{"formula": "Si (Fd-3m) substitutionally doped with 1.5×10²¹ cm⁻³ Zn (3.12 at.%)", "case": "periodically repeated neutral dopants, lattice constants fixed at the undoped r2SCAN values, no SOC", "xc": "LAK on r²SCAN geometries", "remark": "the same calculation in HSE06 missed its lab check", "computed change in the band gap (undoped host with as many holes in jellium) [eV]": 0.064, "optical effective mass (undoped host with as many holes in jellium) [m_e]": 0.456, "unscreened plasma energy (undoped host with as many holes in jellium) [eV]": 3.06}
{"formula": "NaCl-type GaN with Fe substituting 8.33% of the cations", "case": "zero external stress, random alloy modelled by one Ga₄₄Fe₄N₄₈ SQS", "xc": "HSE06 on r²SCAN+rVV10 geometries", "remark": "this method missed its lab check; an electronic state is unsure", "computed band gap (counting any defect levels) [eV]": 1.84}
{"formula": "reaction AlH(CH3)2* → Al(CH3)2* + H* on Al-terminated RuAl(100) precovered with 1.9 chd per nm²", "case": "1.61 nm² cell, chd: 1,3-cyclohexadiene", "xc": "rev-vdW-DF2", "remark": "this method puts whole depositions too far uphill; the program warned about an electronic state", "reaction energy (each species adsorbed separately) [eV]": 0.62}
{"formula": "*HCOOH → *CHOH + *O on Mo(321) predosed with bromine to 6.3 atoms nm⁻²", "case": "A = 1.11 nm²", "xc": "harmonic transition-state theory on optB88-vdW//rev-vdW-DF2", "remark": "the same calculation in rev-vdW-DF2 missed its lab check on clean surfaces' barriers", "log10 of the forward rate constant in s⁻¹ (200 °C)": 9.4, "log10 of the forward rate constant in s⁻¹ (300 °C)": 10.0, "log10 of the forward rate constant in s⁻¹ (400 °C)": 10.5, "log10 of the backward rate constant in s⁻¹ (300 °C, per site at unit coverages)": -1.0}
{"formula": "GaAs (gallium arsenide)", "case": "As on the Ga site paired with Ga on the As site, charge -1, spin 1/2, about C3v symmetry, nucleus: As with 4 Ga at 2.45 to 2.46 Å, 3.93 Å from the atom with the most spin, mean of 6 alike", "xc": "PBEsol on HSE06 geometries", "remark": "this charge is never the stable one", "net spin on the atom (in its Voronoi cell) [electrons]": 0.015}
{"formula": "MnCl₂(s)", "sg": "R-3m", "case": "etch reaction MnCl2(s) + N2H4(g) → MnCl2(N2H4)(g)", "xc": "r²SCAN+rVV10", "overall reaction energy per atom removed [eV]": 1.13}
{"formula": "amorphous SiO₂ slab bearing 4.1 OH per square nanometer of surface", "case": "gain peak (mostly the bend of OH bonded to Si) in the infrared difference spectrum (after less before, reacting groups only, field normal to the surface, 20 cm-1 line width) of the step O-H* + SiMe3(OEt) → O-SiMe2(OEt)* + CH4, simulation cell of 1.5 nm²", "xc": "r²SCAN+rVV10", "remark": "such values missed their lab check in r2SCAN+rVV10; one small patch, and a learned potential made the glass; the product may have lower forms", "harmonic wavenumber [cm-1]": 1210}
{"formula": "hydroxylated hexagonal La2O3(0001), with 10.0 OH per nm²", "case": "C atom (in C3H8AlO2; bonded to 3 H and C; one of 2 alike) of the adsorbed product of the step O-AlMe(OiPr)* + H2O → O-Al(OH)(OiPr)* + CH4 (earlier: AlMe2(OiPr) monomer binds at O-H and loses Me as CH4), coverage 0.83 per nm²", "xc": "r²SCAN+rVV10", "remark": "one of several forms of this termination; the surface is metastable, as it has a lower form; the product may have lower forms", "bond length C-H [Å]": 1.09, "bond length C-C [Å]": 1.52, "height above the adsorbate-free surface's top heavy atom [Å]": 1.8}
{"formula": "reaction CH2C* → CH2* + C* on D023-ZrAl3(110)", "xc": "non-spin-polarized r²SCAN+rVV10//rev-vdW-DF2", "remark": "the same calculation in rev-vdW-DF2 missed its lab check; these minima needn't be the lowest", "forward barrier from the local minimum just before the transition state [eV]": 1.220, "reverse barrier from the local minimum just after the transition state [eV]": 1.340}
{"formula": "wurtzite GaN", "sg": "P63mc", "case": "Al on Ga's site next to Ca on Ga's site, charge -1", "xc": "r²SCAN", "remark": "such values missed their lab check, which had only other elements", "initial-state Ga 2p binding-energy shift from the perfect crystal (one atom 2.7 Å from the defect's centre) [eV]": -0.47, "initial-state Ga 2p binding-energy shift from the perfect crystal (one atom 2.8 Å from the defect's centre) [eV]": -0.47, "initial-state Ga 2p binding-energy shift from the perfect crystal (one atom 3.6 Å from the defect's centre) [eV]": -0.47, "initial-state Ga 2p binding-energy shift from the perfect crystal (one atom 4.1 Å from the defect's centre) [eV]": -0.24, "initial-state Ga 2p binding-energy shift from the perfect crystal (mean over 3 atoms 4.2 Å from the defect's centre) [eV]": -0.23, "initial-state Ga 2p binding-energy shift from the perfect crystal (one atom 4.8 Å from the defect's centre) [eV]": -0.28}
{"formula": "GaP (gallium phosphide)", "case": "substitutional O on the P site paired with a vacancy on the Ga sublattice, charge -1, spin 1/2, about C1 symmetry, nucleus: P with 3 Ga at 2.32 to 2.36 Å, 3.44 Å from the atom with the most spin", "xc": "PBEsol on HSE06 geometries", "net spin on the atom (in its Voronoi cell) [electrons]": 0.235}
{"formula": "amorphous oxide of In and Ga in the atomic ratio 1:1", "case": "Ga atom (neighbours O at 1.83, 1.87, 1.87 and 2.29 Å; H at 1.73 Å; nearest metal Ga at 3.09 Å; 1.73 Å from the defect) at an O vacancy holding two H (charge +2; as one H on metal and a hydroxyl; the missing O was bonded to 3 Ga; nearest metals Ga at 1.9 Å, Ga at 2.0 Å, Ga at 2.4 Å, In at 3.3 Å and Ga at 3.3 Å)", "xc": "r²SCAN", "remark": "such values missed their lab check; a learned potential made the glass", "quadrupole coupling C_Q of ⁷¹Ga [MHz]": 9.6, "field-gradient asymmetry η": 0.54}
{"formula": "amorphous In-Ga oxide (In:Ga = 1:5)", "case": "O atom (of a hydroxyl; neighbours Ga at 1.89 Å (which has 4 O), Ga at 1.91 Å (5 O); H at 0.972 Å; 0.97 Å from the defect) at interstitial H (charge -1; as a hydroxyl; nearest metals Ga at 2.5 Å, Ga at 2.6 Å, Ga at 2.8 Å, Ga at 3.0 Å and Ga at 3.2 Å)", "xc": "HSE06 ΔSCF on r²SCAN geometries", "remark": "a learned potential made the glass; metals trap two of the electrons, and in HSE06 such forms are almost never as stable as charge +1; includes a lasting rearrangement of the glass; without the cell's charged background, about 0.2 eV higher per unit of positive charge", "core-level O 1s binding-energy shift (relative to its element's mean in the defect-free film) [eV]": 1.97}
{"formula": "aqueous oxidation of the Si-Si bond of Si(OH)3-SiH2CH3 (a cluster model of carbon-doped silicon) by peracetic acid", "case": "1 M etchant, +3 explicit H2O, multi-step oxidation", "xc": "ωB97M-V/SMD//B3LYP-D4", "remark": "this method missed its lab check", "electronic energy of the product complex relative to the separated reactants [kJ/mol]": -622.2}
{"formula": "C", "sg": "Fd-3m", "case": "Zn on C's site, net spin 3 μB at charge +1 and 2 μB at charge 0", "xc": "HISS", "remark": "the spin is unsure; such values missed their lab check", "emission width at 0 K (electron capture at charge +1) [eV]": 0.28, "emission width at 0 K (hole capture at charge 0) [eV]": 0.27}
{"formula": "amorphous oxide of In and Ga in the atomic ratio 1:2", "case": "O atom (bonded to 2 In and 2 Ga at 1.85 to 2.34 Å), melt-quench model no. 6, without defects", "xc": "r²SCAN", "remark": "such values missed their lab check; a learned potential made the glass", "quadrupole coupling C_Q of ¹⁷O [MHz]": 2.99, "field-gradient asymmetry η": 0.40}